Calculated properties

## WMo2Pt (Amm2), tantalum dopant on a molybdenum site (site 2 of 3), 1/16 substitution
HSE06 hybrid DFT results
density of states within about 0.4 eV of the Fermi energy: 0.610 states/eV per atom

## (101)-oriented PdNi2Al3 surface (P4/mmm), 5.5 Å slab
r2SCAN meta-GGA results
work function Φ: 4.41 eV

## Ca2Nb2O7 (Fd-3m), potassium dopant on a niobium site, 1/8 substitution
r2SCAN+D3(BJ) results
remark: doubtful: it includes the strain energy of another functional's geometry
substitution energy: 12.79 eV

## MnO (R-3m), Ag substituting for Mn, under -3.6% of biaxial strain in the (0001) plane, 1 in 14
r2SCAN meta-GGA results
total spin moment per cell: 4 μ_B
max. atomic spin moment m_s: 4.435 μ_B

## ZnMnAsO (P4mm), neutral arsenic interstitial, 32-atom supercell
r2SCAN meta-GGA results
displacement d_max of the most displaced host atom: 0.291 angstrom

## (11-20)-oriented In5Te2Se2S surface (R3m), 4.2 Å slab
HSE06 hybrid DFT results
remark: doubtful: it includes the strain energy of another functional's geometry
surface energy per unit area: 0.08 J m-2

## Ba2SeH2 (P-3m1)
BLYP results
E_f: -1.37 eV/atom

## Ru2FeAl (R-3m), Mn substituting for Ru, 1 in 16
HSE06 hybrid DFT results
density of states within about 0.4 eV of the Fermi energy: 0.347 states/eV per atom
spin polarization near E_F: 1.22 %
total spin moment per cell: 3.166 μ_B
max. atomic spin moment m_s: 4.020 μ_B

## Sc2Ni3Si (P6_3/mmc)
DFT (PBEsol) results
remark: without LO-TO splitting
highest phonon wavenumber at q = 0 (without LO–TO splitting): 391 1/cm

## (100)-oriented Cs2IrFCl5 surface (I4mm), 7.1 Å slab
HSE03 results
remark: doubtful: this k-mesh is coarse for a metal
electron affinity: 5.48 eV

## HfPdCu (I4mm)
PET-OMat-S (machine-learned potential) results
volume per atom: 16.1 Å3/atom

## Ge2OF4 (Cc), neutral F vacancy (site 4 of 4), 28-atom cell, from the pure elements
SevenNet-0 (machine-learned potential) results
remark: doubtful: it includes the strain energy of another functional's geometry
formation energy: 3.15 eV

## Ti6Co7 (R-3m), (10-11) surface, 8.1 Å film
r2SCAN meta-GGA results
remark: doubtful
density of states within about 0.2 eV of the Fermi energy: 0.986 states/eV per atom
spin polarization near E_F: -31.88 %
max. atomic spin moment m_s: 1.817 μ_B

## Cu2HfS3 (P2_1/m)
r2SCAN meta-GGA results
reciprocal of the direction-averaged inverse hole effective mass: 0.576 m0
median photon energy of the optical transitions: 4.204 eV

## CrWCN (P3m1), sulfur dopant on a nitrogen site, 1/9 substitution
DFT-LDA results
density of states within about 0.4 eV of the Fermi energy: 0.532 states/eV per atom

## (001)-oriented Au5In2 surface (C2/c), 11.3 Å slab
HISS results
theoretical electronic band gap: 0.00 eV

## (10-10)-oriented MgSc4PtCu2 surface (R-3m), 6.7 Å slab
r2SCAN+D3(BJ)-ATM results
work function Φ: 3.38 eV

## (100)-oriented YPt3As surface (I4mm), 4.0 Å slab
r2SCAN meta-GGA results
work function Φ: 3.95 eV

## AgAl7 (P4/mmm)
v2-sregTM results
remark: doubtful
density of states within about 0.4 eV of the Fermi energy: 0.367 states/eV per atom

## Al3GaSe4TeS (Pm)
HSE06 hybrid DFT results
alloy formation enthalpy from the Pmm2 parent compounds Ga4Se4TeS and Al4Se4TeS: 0.961 meV/atom

## TaCuZn2, film with its surfaces parallel to the (110) planes, approx. thickness 8 Å, Co instead of the outermost Cu
WC results
work function Φ: 3.82 eV

## BaLaTe2 (P63/mmc), neutral La interstitial, 32-atom cell, from the pure elements
DFT (PBEsol) results
formation energy: 2.58 eV

## YAgTiS4 (Imma)
DFT (PBEsol) results
volume per atom: 21.2 Å3/atom

## CaAgCu4 (F-43m), hafnium dopant on a calcium site, 1/4 substitution
r2SCAN meta-GGA results
length of lattice vector a: 7.055 angstrom
average of the 16 shortest interatomic distances from the doping site: 2.903 angstrom
volume change per atom: -2.262 %

## Ca2Ni4AlSi3 (C222), germanium dopant on a silicon site (4-fold site), 1/9 substitution
DFT (PBEsol) results
substitution energy: 0.21 eV

## Y2MnNiO6 (C2/m), neutral missing yttrium atom, 40-atom supercell
r2SCAN+rVV10 results
total spin moment per cell: 17 μ_B
max. atomic spin moment m_s: 2.792 μ_B

## Ru5Ge (P2/m)
r2SCAN meta-GGA results
density of states within about 0.4 eV of the Fermi energy: 1.027 states/eV per atom

## (100)-oriented BaMg5Ga2 surface (Immm), 11.2 Å slab
r2SCAN+SOC results
surface energy per unit area: 0.84 J m-2

## Ba4Se2IBr (P2/m), neutral hydrogen interstitial defect, 32-atom supercell
rMS-RPBEl results
density of states within about 0.4 eV of the Fermi energy: 0.425 states/eV per atom

## Fe5Si3 (P63/mcm), Mo substituting for Fe (15-fold site), 1 in 20
r2SCAN+rVV10 results
remark: doubtful: the cells may differ in a second way, such as a distortion that only some of them made, so their differences needn't come from the stated change
density of states within about 0.4 eV of the Fermi energy: 0.549 states/eV per atom
spin polarization near E_F: -46.32 %
total spin moment per cell: 37.85 μ_B
max. atomic spin moment m_s: 2.888 μ_B

## AuInTe2, neutral missing gold atom in a sheet, 32-atom supercell
r2SCAN meta-GGA results
electron affinity: 4.56 eV

## SrHf3N4 (P6_3/mmc), neutral nitrogen interstitial, 48-atom simulation cell, with respect to the elemental phases
HSE06 hybrid DFT results
remark: doubtful: it includes the strain energy of another functional's geometry
formation energy: 2.17 eV